Computed values

crystal	symmetry	system	functional	remark	result
cubic YRhSb	#216	-	PET-OMat-S (machine-learned potential)	-	Hill shear modulus 31.44 GPa; VRH Young's modulus 85.08 GPa; elastic stiffness constant C11 154.0 GPa; elastic stiffness constant C12 67.87 GPa; elastic stiffness constant C44 25.42 GPa; ν_VRH 0.353
orthorhombic AuCu3In(0 0 1) surface	#74	19.1 Å slab	HSE06	-	computed bandgap energy 0.0 eV
hexagonal ZrNbRuC	#187	W incorporated on the Nb sublattice (W_Nb), 1 in every 8 substituted	r2SCAN+SOC	doubtful: it includes the strain energy of another functional's geometry	substitution energy E_sub 0.9 eV
tetragonal Cs2PdH4	#136	-	SevenNet-l3i5 (machine-learned potential)	-	E_f -0.3 eV per atom
trigonal Y6RhTe2	#157	neutral Rh self-interstitial (Rh_i), cell size N_atoms = 27	TASK	-	density of electronic states g(E) within roughly 0.4 eV on either side of the Fermi level 0.745 states/eV per atom
tetragonal K4H3F	#139	-	HSE06	-	computed smallest valence-to-conduction band gap at the same k-point 4.847 eV
TiAgAl3	R3m	neutral Al interstitial, 35-atom cell, from the pure elements	vdW-DF-cx	doubtful: it includes the strain energy of another functional's geometry	ΔEf 2.7 eV
monoclinic AlB3PAs3	#6	neutral P-on-Al antisite defect (P_Al), cell size N_atoms = 32	HSE06	-	density of electronic states g(E) within roughly 0.4 eV on either side of the Fermi level 0.044 states/eV per atom
chalcopyrite AgInS2	#122	Ga incorporated on the In sublattice (Ga_In), 1 in every 10 substituted	SCAN+rVV10	doubtful: it includes the strain energy of another functional's geometry	substitution energy E_sub -0.2 eV
Sb2AsS2	-	neutral S-on-Sb antisite (3-fold site) in a sheet, 30-atom cell, from the pure elements	r2SCAN+SOC	doubtful: it includes the strain energy of another functional's geometry	ΔEf 0.7 eV
La2GaAl7	P-4m2	neutral La vacancy, 30-atom cell, from the pure elements	r2SCAN	-	ΔEf 3.2 eV
monoclinic VMo4(1 0 0) surface	#12	18.9 Å slab	HISS	doubtful: it includes the strain energy of another functional's geometry	surface formation energy 3.4 J/m^2